monoclinic HfO2 [#14], Ni-on-Hf substitution (Ni_Hf), 1 × 10^20 defects per cm^3, each with charge -2 and 2 unpaired electrons, no scattering by free carriers, mean over crystal directions | r2SCAN + T-matrix and Boltzmann transport (remark: this method missed its lab check on dopants that give free carriers; the defect's scattering is probably a little low; leaves out scattering by the defect's spin or reorientation; the host's anharmonic force constants fit less well than usual) | lattice thermal conductivity at 300 K (with only the defect's force-constant change): 10.2 W/(m K)
bare Si(001) slab with 2×1 surface periodicity, reaction GeH3SiH3(g) → GeH2SiH3* + H* (dissociative adsorption) at facing atoms of two dimer rows (bare Si and bare Si), in-plane supercell area of 2.36 nm² | r2SCAN+rVV10 (remark: its k-points omit Γ, so the gap may be too wide) | highest occupied level of the slab (before the step, relative to vacuum): -5.35 eV | lowest unoccupied level of the slab (before the step, relative to vacuum): -4.77 eV
a free-standing (110) film of 6 cation layers cut from tetragonal (P42/nmc) Hf0.5Zr0.5O2, indexed on a 3.6 × 3.6 × 5.2 Å cell, Hf and Zr in alternate planes, with 3 H2O taken up on each face per 26 Å² cell | r2SCAN+rVV10 (remark: this method missed its lab check; the bare film is only metastable) | energy change from the bare film (per H2O taken up, negative if favorable): -1.539 eV
6-atom Rh nucleus on low-cristobalite SiO2(101) covered with 4.9 NH2 per nm², without surface reaction | r2SCAN+rVV10 (remark: this method missed its lab check; may include a change of the surface itself; the surface is metastable, as it has a lower form; the flat form isn't level) | energy of the heaped or upright form less the flat-lying form: -1.55 eV
hydroxylated α-Al2O3(0001) surface with 15.3 bridging OH groups per nm², C atom (in C10H14IrO4; bonded to O and 2 C; C-O 1.25 Å, C-C 1.42 to 1.52 Å; one of 2 alike) of the adsorbed product of the step O-H* + Ir(acac)3 → O-Ir(acac)2* + Hacac, adsorption density 0.73 nm⁻² | PBEsol ΔSCF on r2SCAN+rVV10 geometries (remark: not checked against measurements; the product may have lower forms) | core-level C 1s binding-energy shift (relative to C bonded to O and 2 C in gaseous Ir(acac)3): -1.41 eV
Ru(0001) (clean), band of the symmetric Ru-N stretch of N bonded to two C and two Ru (mixed with the motion of the slab's own bonds; one mode per cell) at the reacting site after the step SiMe3* → SiMe2* + Me* (earlier: SiMe3(NMe2) dissociates at its bond to NMe2), in-plane cell area of 1.0 nm² | DFT-PBEsol (remark: such values missed their lab check in r2SCAN+rVV10; the product may have lower forms) | harmonic wavenumber: 312 cm-1
3-atom Zn nucleus on an Ir(111) substrate, most stable cluster geometry obtained, surface reaction not included | RPBE (remark: the same calculation in r2SCAN+rVV10 missed its lab check) | binding energy per atom against isolated adatoms (positive if bound): 0.06 eV | energy to detach one atom as an isolated adatom: 0.21 eV | energy per atom relative to the bulk metal: -0.50 eV | binding energy per atom against free atoms (positive if bound): 1.24 eV
rutile GeO2 [#136], Hg-on-Ge substitution (Hg_Ge), net spin moment: 2 μB for charge 0, 1 μB for charge -1 | HISS + one-dimensional multiphonon theory with HSE06 coupling (remark: other routes probably dominate; such values missed their lab check badly, and real capture can be far faster) | direct multiphonon capture cross-section at 300 K (hole capture at charge -1): 1.2e-24 cm²